| Compound | Space group | Case | Theory | Remark | Result | experiment |
|---|---|---|---|---|---|---|
| ordered Cd$_{0.75}$Zn$_{0.25}$S$_{0.25}$Se$_{0.75}$ | P3m1 | uniaxial [1$\bar{1}$00] strain of -0.75% | HSE06 | - | lattice constant a 4.190 Å; lattice constant c 13.93 Å; density 5.238 g/cm³; mean distance to the nearest neighbour 2.557 Å; shortest distance from Cd to its first shell of neighbours 2.546 Å; longest distance from Cd to its first shell of neighbours 2.647 Å | - |
| ordered Sn$_{0.2}$Ge$_{0.8}$Se | C2/m | uniaxial [100] strain of +1% | MACE-MPA-0 (machine-learned potential) | - | volume 23.7 Å³ per atom | - |
| SrPdO$_3$ | P6$_3$/mmc | in the BaPdO$_3$ lattice | DD-r2SCANH | - | calculated smallest direct gap 4.095 eV | - |
| Cu7Ag2 | P-31m | - | MACE-MPA-0 (machine-learned potential) | - | shear modulus (Hill average) 39.32 GPa; Young's modulus (Hill average) 106.2 GPa; elastic constant C11 186.2 GPa; elastic constant C12 94.20 GPa; elastic constant C13 75.47 GPa; elastic constant C33 200.2 GPa | - |
| Be$_2$CuScTe$_4$ | I$\bar{4}$2m | - | SevenNet-l3i5 (machine-learned potential) | - | elastic constant C44 22.28 GPa; Poisson's ratio (Hill average) 0.338; longitudinal speed of sound in a polycrystal 3.721 km/s; transverse speed of sound in a polycrystal 1.842 km/s; elastic Debye temperature 205.1 K | - |
| C4H4I2ZnN2 | C2/c | - | rVV10 | - | hole mass (harmonic mean over directions) 0.641 m_e; shear modulus (Hill average) 7.73 GPa; Young's modulus (Hill average) 20.34 GPa; Poisson's ratio (Hill average) 0.315 | - |
| Sr2TaNbN2O4 | P4bm | - | MACE-MPA-0 (machine-learned potential) | - | volume 13.6 Å³ per atom | - |
| K$_2$MgGeS$_4$ | I$\bar{4}$2m | - | PBEsol | - | shear modulus (Hill average) 15.72 GPa; Young's modulus (Hill average) 39.74 GPa; elastic constant C11 51.26 GPa; elastic constant C12 11.93 GPa; elastic constant C13 10.19 GPa | - |
| monoclinic potassium gold(III) chloride (KAuCl4) | C2/c | - | MACE-MPA-0 (machine-learned potential) | - | lowest optical phonon at the zone centre (negative if imaginary) 23.86 cm⁻¹ | - |
| Sn$_7$C | Pm | - | HSE06 | doubtful: it includes the strain energy of another functional's geometry | formation energy 0.44 eV per atom | - |
| Be$_2$Zn$_3$S$_4$Te | R3m | - | M08-SO | - | calculated smallest direct gap 4.147 eV; median energy of the optical transitions 9.064 eV | - |
| ordered Rb$_{0.5}$Na$_{2.5}$As | Immm | - | HSE06 | - | volume 32.1 Å³ per atom | - |
| Pd$_6$PbSb | P4/mmm | - | r²SCAN | - | density of states within about 0.2 eV of the Fermi level 0.463 states/eV per atom | - |
| V$_4$WC$_4$P | R$\bar{3}$m | - | HSE06 | - | formation energy -0.42 eV per atom | - |
| NpAu$_2$Si$_2$ | I4/mmm | - | OFR2 | - | density of states within about 0.2 eV of the Fermi level 0.482 states/eV per atom; spin polarisation near the Fermi level 46.18 %; largest spin moment on one atom 3.760 μB | - |
| ordered BaCuP$_{0.5}$As$_{0.5}$ | P$\bar{6}$m2 | (10$\bar{1}$0) biaxial strain, ε = -3% | r²SCAN | - | calculated band gap 0.00 eV | - |
| In$_6$O$_3$N$_2$ | C2/m | - | PBEsol | - | lowest optical phonon at the zone centre (negative if imaginary) -259.5 cm⁻¹ | - |
| K$_2$AuLiTe$_2$ | C2/m | - | PET-OMat-S (machine-learned potential) | - | shear modulus (Hill average) 5.75 GPa; Young's modulus (Hill average) 14.80 GPa; Poisson's ratio (Hill average) 0.287; longitudinal speed of sound in a polycrystal 2.237 km/s; transverse speed of sound in a polycrystal 1.222 km/s; elastic Debye temperature 120.1 K | - |
| YLuTi$_2$O$_6$ | P$\bar{3}$m1 | - | HSE06 | doubtful: a missing or small moment may come from starting with too little spin, or none | largest spin moment on one atom 0.001 μB | - |
| C$_6$H$_{12}$N$_2$S$_4$Sn | C2/c | - | HSE06 | - | calculated smallest direct gap 3.837 eV; hole mass (harmonic mean over directions) 2.165 m_e | - |
| PdPtLiZn | I4/mmm | - | HSE06 | - | calculated band gap 0.00 eV | - |
| A15 V$_3$Au | - | uniaxial [001] strain of +1% | HSE06 | - | calculated band gap 0.00 eV | unstrained V3Au (A15, Pm-3n): band gap = 0 eV (a metal, no gap) |
| Pd$_6$CoAl$_2$ | Fmmm | - | SevenNet-0 (machine-learned potential) | doubtful: it relaxed to a cell whose proportions differ from the given one's by over 8% | bulk modulus 146 GPa | - |
| Pt$_5$IrGe$_3$ | Amm2 | - | PBEsol | - | volume 15.1 Å³ per atom | - |
| CoPt$_3$Ni$_4$ | Imm2 | (100) biaxial strain, ε = +2% | EAM (force field) | - | energy relative to the unstrained cell 3.944 meV/atom; mean in-plane stress, positive in tension 2.479 GPa | - |
| Sr2ScTaO6 | P4/mmm | on the lattice of Ba2ScTaO6 | mBJ | - | electron effective mass 0.59 electron masses | - |
| CTe$_2$ | Pbcn | - | HSE06+D3 | - | volume 38.6 Å³ per atom | - |
| ordered In$_{0.3}$Ga$_{0.3}$Al$_{0.4}$P$_{0.6}$As$_{0.4}$ | Cm | - | PET-OMat-S (machine-learned potential) | - | bulk modulus 66 GPa | - |
| FeIr$_6$Cu | P4/mmm | uniaxial [110] strain of -3.6% | PBEsol | - | volume 13.3 Å³ per atom | - |
| HfAuSi$_2$ | P4/nmm | - | BLYP | - | volume 18.1 Å³ per atom | - |
| KAuCdSe2 | P2/c | - | HSE06 | - | calculated smallest direct gap 3.037 eV | - |
| C$_4$H$_6$N$_6$O$_3$ | C2/c | P = 1 GPa | LDA | - | calculated smallest direct gap 2.208 eV | - |